Calculated properties

aqueous cleavage of the Si-C bond of Si(OH)3-CH2SiH3 (a cluster model of SiC or SiCO) by water (helped by NH3), 3 additional explicit water molecules, 1 M etchant, associative mechanism; PBE0-D3(BJ)/SMD//B3LYP-D4 (remark: this method missed its lab check); Gibbs free energy barrier at 25 °C (largest rise from the reactants or any preceding minimum) 131.9 kJ/mol; log10 of the pseudo-first-order Eyring rate constant per bond in s⁻¹ at 25 °C and 1 mol/L etchant -10.3
breaking of the Si-N bond in a cluster model of SiCN, Si(OH)$_3$-NHCH$_3$, on reaction with F⁻ in the aqueous phase, 3 additional explicit water molecules, 1 M etchant, associative pathway, not the lowest path found; PBE0-D3(BJ)/SMD//B3LYP-D4 (remark: this method missed its lab check; ωB97M-V's Si-N barriers are far below those from measured etch rates); Gibbs free energy barrier at 25 °C (largest rise from the reactants or any preceding minimum) 56.9 kJ/mol